Computed values

r2SCAN meta-GGA gives a Zn atom (neighbours O at 1.88, 1.97 and 1.99 Å; nearest metal Zn at 2.84 Å; 2.11 Å from the defect) at an O vacancy (charge +1; the missing O was bonded to 4 Zn; nearest metals Zn at 1.8 Å, Zn at 2.1 Å, Zn at 2.7 Å, Zn at 2.8 Å and Ga at 3.5 Å) in amorphous indium gallium zinc oxide with an atomic ratio of In:Ga:Zn = 1:3:6 (remark: a learned potential made the glass; this form is never the stable one in HSE06) a s-orbital spin population in the atom's PAW sphere of 0.047 electrons, a p contribution to the atom's net spin in its projector augmented-wave (PAW) sphere of 0.050 electrons and a d contribution to the atomic spin moment inside the PAW sphere of 0.008 electrons. DFT-LDA predicts that wurtzite GaN co-doped with Zn (16.7% of cation sites) and Si (16.7% of cation sites) ((0001) film, -2% biaxial strain, one Ga32Zn8Si8N48 SQS, single-domain) (remark: the same calculation in r2SCAN+rVV10 missed its lab check) has a piezoelectric strain coefficient d33,f of a clamped thin film, normal to the film plane of 1.28 pm/V. ωB97M-V//ωB97X-D3(BJ) gives the process e⁻ + MoCl(CO)5 → MoCl(CO)4⁻ + CO (DEA, gas phase) (remark: not checked against measurements) a thermodynamic threshold (T = 0 K) of -2.18 eV. RPBE//rev-vdW-DF2 predicts that Ir(acac)(CO)2 adsorbed on Ir(111) (acac: acetylacetonate) (remark: the same calculation in rev-vdW-DF2 missed its lab check) has an adsorption energy E_ads (negative = bound) of -0.96 eV and a ΔE_form (ref. Ir(s), CH4(g), H2O(g), H2(g)) of 9.41 eV. r2SCAN-D4/SMD//B3LYP-D4 predicts that the aqueous cleavage of the Si-O bond of Si(OH)3-OAl(OH)3⁻ (a cluster model of a silicate of Al) by HF (extra explicit waters: 3, etchant: 1 M, mechanism: associative) (remark: this method missed its lab check; the change with temperature is unreliable; the metal has fewer neighbors than in many solids, so may react far more easily than its film; the metal may hold too few waters; forms with a further bridge, which can be much lower, were left out) has a log10(k_Eyring/s⁻¹) per bond at 80 °C with 1 mol/L etchant of 4.5. HSE06 ΔSCF on r2SCAN+rVV10 geometries predicts that an N atom (in C4H12N2Sn, which has no bond to the surface; bonded to 2 C and Sn; one of 2 alike) of reacted Sn(NMe2)4 (split into C4H12N2Sn (with no bond to the surface), C2H6N (on Si) and C3H9N (with CH3 from the slab, with no bond to the surface)) on α-cristobalite SiO2(101) surface with 2.4 OSi(CH3)3 and 2.4 OH groups per nm² (coverage = 0.61/nm2) (remark: not checked against measurements; one of several forms of this termination; other products may be lower) has a N 1s core-level shift (CLS) referenced to N with 2 C and one Sn as bonded neighbors in the isolated Sn(NMe2)4 molecule of -1.55 eV. r2SCAN with HSE06 band edges predicts that beryllium at a substitutional site (BeGe) in diamond-cubic germanium (at the chemical-potential limit giving the lowest formation energy, Δμ(Be) = 0 eV, Δμ(Ge) = 0 eV (elemental references)) (remark: an unsure finite-size correction; not checked against measurements) has an E_f(q = -2, EF = E_VBM) of 1.32 eV and an energy of defect formation with the Fermi level at the gap centre of 0.56 eV. RPBE//r2SCAN+rVV10 gives the reaction O-H* + Zr(NEtMe)4 → O-Zr(NEtMe)3* + HNEtMe (first ligand exchange) on hydroxyl-covered α-Al2O3(0001) surface bearing 15.3 bridging OH groups nm⁻² (surface supercell of 1.37 nm²) (remark: not checked against measurements; includes a rearrangement after desorption; other bonds change too) a desorption energy of the gaseous product of -1.77 eV. ωB97M-V//r2SCAN+rVV10 gives the etch step (*Si)2(*SiH)Si(OH) + H2O(g) → (*Si)2Si(OH)2 + *SiH2 (H2O breaking the Si-Si dimer bond) on mono-H-terminated Si(100)-(2×1) (one H bonded to each dimer atom) (cell area 1.18 nm²) (remark: not checked against measurements) a reactant adsorption energy before reaction (negative means binding) of -0.42 eV and an E(product) − E(separated reactants) of -1.23 eV. RPBE//rev-vdW-DF2 gives H adatom on the Si-terminated (10-12) surface of TaSi2 (remark: the same calculation in rev-vdW-DF2 missed its lab check) a H2(g)-referenced formation energy of -0.22 eV. r2SCAN+rVV10 gives the reaction Al-N + NH3 → Al-NH2 + H-N of one molecule with one Al-N bond in amorphous AlN (at one 1.84 Å bond picked as typical, with the attacked Al bonded to 4 N, and the leaving N to 4 Al at angles of 85°, 126° and 129° to the bond) (remark: a learned potential made the glass; other bonds change too; includes a lasting rearrangement of the glass) a ΔZPE of the pre-reaction complex (vs. free molecule + bare glass) of 0.16 eV. PBE0-D3(BJ)//ωB97X-D3(BJ) gives the gas-phase reaction HfI4 + Si(CH3)(OSiH3)3 → Hf(CH3)I3 + SiI(OSiH3)3 (second reactant: a molecular model of a methyl; surface modeled: a low-k organosilicate) (remark: not checked against measurements) a ΔH_rxn at 298 K of 103.9 kJ mol⁻¹. r2SCAN+rVV10 gives the ligand transfer F* + SiCl2(CH3)2 → Cl* + SiFCl(CH3)2, which hands Cl to a top Hf atom (originally bonded to 5 F and 3 O) on fluorinated monoclinic HfO2(-111), with 18.3 F per nm² (1.31 nm² cell) (remark: this method missed its lab check on barriers; a lower path may exist; the starting site has a lower form; the surface is metastable, as it has a lower form) an activation energy from the adsorbed state of 1.38 eV, a TS energy relative to separated reactants of 0.81 eV and an ETS − E_intermediate for the reverse step of 0.69 eV. r2SCAN on r2SCAN+rVV10 geometries predicts that a C atom (in C2H5Zn; bonded to 3 H and C) of reacted ZnEt2 (split into C2H5Zn (on Rh) and C2H5 (on Rh)) on clean (111) surface of rhodium (coverage = 1.01/nm2) (remark: other products may be lower; the hole is probably overscreened in this small cell; a charge-transfer final state, so the main line may lie higher) has a Bader charge on core-ionised C, counting the hole's positive charge of -1.10 e and a screening electrons gained by the adsorbate with the core hole (Bader count, which overstates charge transfer) of 0.57. r2SCAN meta-GGA predicts that He migration by the interstitial mechanism in Cu in Fm-3m (path: the lowest for long-range travel) has a migration barrier of 0.09 eV. RPBE//PBE0-D3(BJ) gives the gas-phase reaction Al(C2H5)2(hfac) → Al(CF2C(O)CHC(CF3)O)(C2H5) + CH3CH2F (hfac: hexafluoroacetylacetonate) (remark: not checked against measurements) an enthalpy of reaction at 298 K of 72.9 kJ mol⁻¹. PBE0-D3(BJ)//ωB97X-D3(BJ) gives gaseous RhOI⁺ (quartet, cation of: iodooxorhodium) (remark: the doublet is spin-contaminated, so the true gap may differ much; a ground state's spin is unsure) an E_elec(S = 1/2) − E_elec(S = 3/2) of 0.07 eV. r2SCAN meta-GGA predicts that Cl substituting for Al at the coincidence interface of Al-terminated θ-CuAl2(001) with Ti(0001) (one solute atom per 1.08 nm², matched at 3:15 surface cells, rotated by 15°, Ti strained by 0.1% and -3.6%) (remark: this method missed its lab check; an idealized interface, with no sites tried inside the Ti; the partner has distorted; the host has moments that may be an artifact; the interface was relaxed in a higher electronic state; the conductor would break within itself first) has a Rice-Wang strengthening energy per solute atom (positive = strengthening, negative = embrittling), solute remaining on the CuAl2 surface of -1.78 eV and a ΔW_sep (solute on the CuAl2 fracture surface) of -0.26 J/m^2. HSE06 ΔSCF on r2SCAN geometries predicts that a metal with a share of the trapped electrons at interstitial H (charge -1; with two electrons trapped on metals) in amorphous In-Ga oxide (In:Ga = 3:1) (remark: not checked against measurements; a learned potential made the glass; without the cell's charged background, about 0.2 eV higher per unit of positive charge; most sites may ionize in a larger cell; some sites aren't minima in HSE06; some sites include a lasting rearrangement of the glass; most sites are probably less stable than at charge +1) has a mean In 3d core-level binding-energy shift over 25 In sites (relative to the In mean in the defect-free film) of -0.55 eV, a minimum In 3d core-level binding-energy shift over 25 In sites (relative to the In mean in the defect-free film) of -1.05 eV, an In 3d chemical shift with respect to the average In 3d binding energy in the defect-free film, highest of 25 sites where that atom is indium of -0.10 eV, a mean In 3d core-level binding-energy shift over the 5 sites bonded to 3 O (relative to the In mean in the defect-free film) of -0.50 eV, a mean In 3d core-level binding-energy shift over the 13 sites bonded to 4 O (relative to the In mean in the defect-free film) of -0.50 eV and a mean In 3d core-level binding-energy shift over the 7 sites bonded to 5 O (relative to the In mean in the defect-free film) of -0.67 eV. r2SCAN+rVV10 predicts that the reaction Hf(MeCp)2Me(OMe) → Hf(MeCp)2(OMe)* + Me* (Hf(MeCp)2Me(OMe) = methoxo(methyl)bis(methylcyclopentadienyl)hafnium) on amorphous TiO2 film surface with an areal OH density of 4.1/nm² (supercell area of 1.46 nm²) (remark: not checked against measurements; one patch of a glass that a learned potential made) has a ΔE, separated reactants → adsorbed products, annealed surface of -1.49 eV. r2SCAN+rVV10//rev-vdW-DF2 gives an adlayer of HfCp on Hf/N-terminated HfN(100) (A = 1.03 nm²) (remark: not checked against measurements; lies above a mixture of thinner and denser layers in rev-vdW-DF2; may be too high, as it was run without spin) an integral formation energy per adsorbate at 1.9 nm⁻², Hf(s)/CH4(g)/H2(g) references of 5.11 eV and an integral formation energy per adsorbate at 2.9 nm⁻², Hf(s)/CH4(g)/H2(g) references of 4.80 eV. RPBE//rev-vdW-DF2 gives CO adsorbed on Ru(10-15) precovered with 8.9 O per nm² (1.35 nm² cell) (remark: the same calculation in rev-vdW-DF2 missed its lab check on clean surfaces; the search may have missed a lower arrangement of the layer) an adsorption energy E_ads (negative = bound) of -0.99 eV and an E_ads − E_ads(clean surface), positive if weaker of 0.43 eV. harmonic transition-state theory on RPBE//rev-vdW-DF2 predicts that dissociation of adsorbed SiClI3 into SiI3* and Cl* on Si-terminated t-WSi2(112) (tetragonal) (remark: an adsorbate has partly split; the reactant is unbound in this method, so this means little) has a log10 of the forward rate coefficient in s⁻¹ at 200 °C of 8.6, a log10 of the forward rate coefficient in s⁻¹ at 300 °C of 9.3 and a log10 of the forward rate coefficient in s⁻¹ at 400 °C of 9.8. RPBE//rev-vdW-DF2 gives TiBr4 on Si-terminated C54 TiSi2(111) with a preadsorbed bromine density of 8.8 × 10¹⁴ atoms/cm² (A = 1.36 nm²) (remark: the same calculation in rev-vdW-DF2 missed its lab check on clean surfaces; the surface itself rearranges; it may split as it lands; the layer has a lower arrangement that the search missed; the search may have missed a lower arrangement of the layer; may include a further rebuilding of the surface; the layer is metastable) an adsorption energy E_ads (negative = bound) of 0.27 eV. HSE06 on r2SCAN geometries predicts that rhombohedral InGaZnO4 (R3m) with Zr substituting for 25% of the Ga (3.1×10²¹ dopants per cm³) (periodically doped crystal, Ga and Zn segregated by layer, neutral dopants, cell held at the pristine r2SCAN size and shape, no spin-orbit interaction) (remark: not checked against measurements) has a relative band velocity at EF (doped/undoped, with the dopant-array band-folding correction) of 1.07, a band-unfolding weight on the Fermi surface of 90 %, a Zr character of the band at the Fermi surface of 1.7 % and a projection of the pristine host band onto the atom the dopant replaces, at the Fermi surface of 4.3 %. DFT (PBEsol) gives the band of the Mo-N stretch of N bonded to Mo and Si (mixed with the twist of NH2 bonded to two Si; Si-N stretch of N bonded to Mo and Si; one mode per cell) at the reacting site before the step N-MoF5* + N2H4 → N-MoF4(NHNH2)* + HF (earlier: MoF6 binds at N-H and loses F as HF; one surface proton had also moved) on β-Si3N4(0001) with 6.0 NH2/nm² and 6.0 NH/nm² (simulation cell of 1.5 nm²) a d_avg of the bonds involved in the stretching mode of 1.784 angstrom. r2SCAN meta-GGA gives an O atom (bonded to 1 Ga and 3 Zn at 1.84 to 2.14 Å) in amorphous InGaZnO4 (defect-free, melt-quenched sample 3) (remark: such values missed their lab check; a learned potential made the glass) a ¹⁷O quadrupolar coupling constant C_Q of -3.90 MHz and an asymmetry ηQ of the quadrupole coupling tensor of 0.71. RPBE//rev-vdW-DF2 predicts that the dissociation step *CHCHCC → *C2H2 + *C2 on the (110) facet of Mo (remark: not checked against measurements) has a ΔrE for separately adsorbed species of -1.10 eV. transition-state theory on HSE06-D3(BJ)//r2SCAN+rVV10 predicts that the reaction BuSH → SBu* + H* (by S-H scission; BuSH = butanethiol) on hydroxylated m-ZrO2(-111) with 4.5 bridging OH/nm² (surface cell area 1.33 nm², p = 10 Pa) (remark: r2SCAN+rVV10 missed its lab check on sticking probabilities; includes a rearrangement of the surface; the product can fall back, so it assumes a further step that takes 1 s) has a log10(r_net / s⁻¹) per site at 150 °C, competing reactions neglected of 1.4, a log10(r_net / s⁻¹) per site at 250 °C, competing reactions neglected of -0.1, a log10(r_net / s⁻¹) per site at 350 °C, competing reactions neglected of -2.3 and a log10(r_net / s⁻¹) per site at 450 °C, competing reactions neglected of -3.9. HSE06 hybrid DFT predicts that interstitial O in amorphous In-Ga-O with an In/Ga atomic ratio of 1/2 (site relaxing to an O–O peroxide dimer in the 0 charge state, with neighbors Ga at 1.95 Å and In at 2.25 Å on one end, Ga at 1.97 Å and In at 2.30 Å on the other) (remark: a learned potential made the glass; not checked against measurements, and a related check on crystals missed; a single hole may be bound too weakly; one site in one model; includes a lasting rearrangement of the glass; a lower form of another sort isn't counted) has a (0/-1) defect level below the bottom of the conduction band of 0.72 eV, a (-1/-2) defect level below the bottom of the conduction band of 1.70 eV, a (0/-1) defect level above the top of the valence band of 2.04 eV and a (-1/-2) defect level above the top of the valence band of 1.07 eV. r2SCAN meta-GGA predicts that clean Rh-terminated RhAl(111) surface (CsCl-type structure) (p(1×1) cell) has a relaxation of the surface layer spacing d12 (positive if it expands) of -25.8 %. ωB97X-D3(BJ) gives gaseous B(SiH3)2⁺ (singlet, cation of: bis(silyl)boron) a r(B-Si) (center to ligand) of 2.030 angstrom and a Si–B–Si valence angle of 180 degrees.